* EI fragmentation pathway BaH + e⁻ → Ba⁺ + H + 2e⁻ (gas phase): PBE0-D3(BJ)//ωB97X-D3(BJ) (remark: not checked against measurements) thermochemical threshold at 0 K 7.26 eV
* dissociation of an isolated AlF(OH)2 molecule into Al(OH)2 and F⁻ upon capture of a free electron: r2SCAN-D4//ωB97X-D3(BJ) (remark: not checked against measurements) thermochemical threshold at 0 K 3.30 eV
* gas-phase dissociative electron attachment e⁻ + RuMeF → RuF + CH3⁻: ωB97M-V//ωB97X-D3(BJ) (remark: not checked against measurements) thermochemical threshold at 0 K 2.28 eV
* gas-phase electron-impact dissociative ionization e + NiCl2 → NiCl⁺ + Cl + 2e: r2SCAN-D4//ωB97X-D3(BJ) (remark: not checked against measurements) thermochemical threshold at 0 K 13.10 eV
* F-loss channel forming GeI⁻ in DEA to gaseous GeFI: PBE0-D3(BJ)//ωB97X-D3(BJ) (remark: not checked against measurements) thermochemical threshold at 0 K 3.61 eV
* the gas-phase ion-pair formation e⁻ + SnH(OMe) → Sn(OMe)⁺ + H⁻ + e⁻: CCSD(T)//ωB97X-D3(BJ) (remark: not checked against measurements) thermochemical threshold at 0 K 8.38 eV
* O-loss channel forming ClF⁻ in DEA to gaseous ClOF: r2SCAN-D4//ωB97X-D3(BJ) (remark: not checked against measurements) thermochemical threshold at 0 K -0.63 eV
* gas-phase electron-impact dissociative ionization e + ZnFBr → ZnF⁺ + Br + 2e: PBE0-D3(BJ)//ωB97X-D3(BJ) (remark: not checked against measurements) thermochemical threshold at 0 K 13.31 eV
* gas-phase electron-impact dissociative ionization Mo(CO)2(PF3) + e⁻ → PF3⁺ + Mo(CO)2 + 2e⁻: r2SCAN-D4//ωB97X-D3(BJ) (remark: not checked against measurements; a ground state's spin is unsure) thermochemical threshold at 0 K 13.55 eV
* gas-phase electron-impact dissociative ionization e + CoF(CO) → Co(CO)⁺ + F + 2e: B2GP-PLYP-D3(BJ)//ωB97X-D3(BJ) (remark: not checked against measurements) thermochemical threshold at 0 K 12.45 eV
* gas-phase dissociative ionization e⁻ + InBr3(py) → InBr2(py)⁺ + Br + 2 e⁻, py: pyridine: B2GP-PLYP-D3(BJ)//ωB97X-D3(BJ) (remark: not checked against measurements) thermochemical threshold at 0 K 9.78 eV
* gas-phase dissociative ionization e⁻ + nPrSH → CH3CH2CH2S⁺ (rearranged) + H + 2 e⁻, parent molecule: 1-propanethiol: r2SCAN-D4//ωB97X-D3(BJ) (remark: not checked against measurements) thermochemical threshold at 0 K 10.45 eV
* the gas-phase dissociative electron attachment e⁻ + SiH(NiPr2) → Si(NiPr2)⁻ + H: B2GP-PLYP-D3(BJ)//ωB97X-D3(BJ) (remark: not checked against measurements; a ground state's spin is unsure) thermochemical threshold at 0 K 3.08 eV
* gas-phase dissociative ionization e⁻ + SnH2(NCMe) → SnH2 + MeCN⁺ + 2 e⁻, NCMe: acetonitrile: PBE0-D3(BJ)//ωB97X-D3(BJ) (remark: not checked against measurements) thermochemical threshold at 0 K 12.42 eV
* gas-phase DI process e⁻ + SnF2(OH) → 2e⁻ + SnF2⁺ + OH: CCSD(T)//ωB97X-D3(BJ) (remark: not checked against measurements) thermochemical threshold at 0 K 12.74 eV
* gas-phase dissociative ionization e⁻ + Nb(NtBu)Br2 → Nb(NtBu)Br⁺ + Br + 2 e⁻: PBE0-D3(BJ)//ωB97X-D3(BJ) (remark: not checked against measurements) thermochemical threshold at 0 K 11.02 eV
* gas-phase dissociative electron attachment e⁻ + PMe2(NHtBu) → PMe(NHtBu) + CH3⁻: ωB97M-V//ωB97X-D3(BJ) (remark: not checked against measurements) thermochemical threshold at 0 K 2.93 eV
* gas-phase dissociative ionization e⁻ + Se(SiMe3)Cl → SeCl + SiMe3⁺ + 2 e⁻: B2GP-PLYP-D3(BJ)//ωB97X-D3(BJ) (remark: not checked against measurements) thermochemical threshold at 0 K 9.54 eV
* gas-phase dissociative electron attachment e⁻ + SiMe(OMe) → Si(OMe)⁻ + CH3: PBE0-D3(BJ)//ωB97X-D3(BJ) (remark: not checked against measurements) thermochemical threshold at 0 K 2.50 eV
* gas-phase electron-impact dissociative ionization Co(SiH3)(CO)3 + e⁻ → SiH3⁺ + Co(CO)3 + 2e⁻: r2SCAN-D4//ωB97X-D3(BJ) (remark: not checked against measurements; the double hybrid and the other functionals disagree) thermochemical threshold at 0 K 10.65 eV
* the gas-phase dissociative ionization e⁻ + AsO(OH) → AsO + OH⁺ + 2 e⁻: CCSD(T)//ωB97X-D3(BJ) (remark: not checked against measurements) thermochemical threshold at 0 K 16.87 eV
* gas-phase dissociative ionization e⁻ + AsHMe2 → AsMe2⁺ + H + 2 e⁻: CCSD(T)//ωB97X-D3(BJ) (remark: not checked against measurements) thermochemical threshold at 0 K 10.92 eV
* gas-phase DEA pathway of Fe(CO)(NO) with Fe(CO)⁻ as the ionic fragment and NO as the neutral fragment: ωB97M-V//ωB97X-D3(BJ) (remark: not checked against measurements; spin-contaminated) thermochemical threshold at 0 K 1.32 eV
* gas-phase ion-pair formation e⁻ + SiMe2(OEt) → SiMe(OEt)⁺ + CH3⁻ + e⁻: B2GP-PLYP-D3(BJ)//ωB97X-D3(BJ) (remark: not checked against measurements) thermochemical threshold at 0 K 9.93 eV